## monoclinic Hf4Fe2In5 intermetallic (space group P2/m)
r2SCAN with spin–orbit coupling results
magnetocrystalline anisotropy constant: 0.47 MJ/m³
magnetocrystalline anisotropy energy: 0.32 meV per magnetic atom

## quadruple perovskite CaCu3Mn4O12, at T = 600 K
r2SCAN+U results
four-phonon scattering as a percentage of all scattering of heat-carrying phonons: 9
Wigner coherence term as a percentage of total κL: 12

## calcium ferrite-type SrSc2O4, neutral v_Sc defect, 4c site (0.07, 0.25, 0.39), under Sc-rich conditions
r2SCAN results
remark: ends as Sr on Sc's site beside a vacancy of Sr
defect formation energy: 13.17 eV

## monoclinic lanthanum aluminum silicide La2AlSi (space group P21/m)
r2SCAN results
Bader partial charge averaged over La sites: 1.22 e
Bader partial charge averaged over Al sites: -0.28 e
Bader partial charge averaged over Si sites: -2.15 e

## Mg2CdZn2S5 (space group I-4m2)
r2SCAN results
square root of the c-axis mean-square displacement (MSD) of S at 298 K: 0.105 Å
r.m.s. amplitude of thermal vibration of S transverse to the c-axis at T = 298 K: 0.103 Å

## Ba5Nb2O9(O2) (space group C2/c), electrons
r2SCAN with spin–orbit coupling results
thermoelectric power (TEP) at 900 K with doping of 1e+18 per cubic centimetre: -727 μV K⁻¹
thermoelectric power (TEP) at 900 K with doping of 1e+19 per cubic centimetre: -528 μV K⁻¹
thermoelectric power (TEP) at 900 K with doping of 1e+20 per cubic centimetre: -331 μV K⁻¹
thermoelectric power (TEP) at 900 K with doping of 1e+21 per cubic centimetre: -143 μV K⁻¹

## monoclinic Fe4RhIr intermetallic (space group C2/m)
r2SCAN results
EFG asymmetry parameter η at the Rh site: 0.04
electric field gradient Vzz at Ir: 1.94 ×10²¹ V/m²
EFG asymmetry parameter η at the Ir site: 0.47
modulus of the iridium nuclear quadrupole coupling e²Qq/h: 38.3 MHz
highest Ir NQR frequency: 19.8 MHz

## Y6IrSi2 (space group P-62m), 193Ir Mössbauer spectrum
r2SCAN results
Mössbauer quadrupole splitting of iridium: 2.11 mm/s
electric field gradient Vzz at Ir: 13.7 ×10²¹ V/m²
EFG asymmetry parameter η at the Ir site: 0.00

## monoclinic Sr6SeS5 (space group C2/m), Se_i defect, growth conditions most conducive to defect formation
r2SCAN+rVV10 with HSE06 band edges results
formation energy E_f of the defect with charge +1 for a Fermi level at the top of the valence band: 1.22 eV
formation energy E_f of the defect with charge 0 for a Fermi level at the top of the valence band: 1.62 eV
formation energy E_f of the defect with charge -2 for a Fermi level at the top of the valence band: 8.14 eV

## orthorhombic KV(HPO3)2 (space group Cmc21)
r2SCAN+U results
r.m.s. amplitude of vibration of oxygen parallel to the a axis at 298 K: 0.110 Å
rms displacement of O along the b axis at 298 K: 0.111 Å
square root of the c-axis mean-square displacement (MSD) of O at 298 K: 0.137 Å

## monoclinic lanthanum tin fluoride LaSnF7 (space group P21/c), electron transport
HSE06 with spin–orbit coupling results
thermoelectric power (TEP) at 600 K with doping of 1e+21 per cubic centimetre: -30 μV K⁻¹

## tetragonal ruthenium manganese germanide Ru2MnGe (space group P4/mmm)
r2SCAN with spin–orbit coupling results
magnetocrystalline anisotropy constant: 0.44 MJ/m³
magnetocrystalline anisotropy field μ₀H_A: 1.6 T

## Sc5Co4In (space group P4/mmm)
r2SCAN with spin–orbit coupling results
mL(In) with spins along the c direction: -0.003 μ_B
orbital moment μL of In for spins parallel to the a axis: -0.002 μ_B

## orthorhombic Nb2RuIr5 intermetallic (space group Pbam)
r2SCAN results
electric field gradient Vzz at Ru: -2.04 ×10²¹ V/m²

## monoclinic Sr3Ca2Ga2 intermetallic (space group C2/m)
r2SCAN results
electric field gradient Vzz at Ca: 1.55 ×10²¹ V/m²
EFG asymmetry parameter η at the Ca site: 0.10
modulus of the calcium nuclear quadrupole coupling e²Qq/h: 1.53 MHz
highest Ca NQR frequency: 0.327 MHz
electric field gradient Vzz at Ga: 6.94 ×10²¹ V/m²
EFG asymmetry parameter η at the Ga site: 0.73

## monoclinic GeOSe (space group P21/c), at T = 300 K
r2SCAN+rVV10 results
median speed of heat-carrying phonons along the lowest-κ direction: 1.0 km/s
κ-weighted median phonon lifetime for transport along the least conductive direction: 12 ps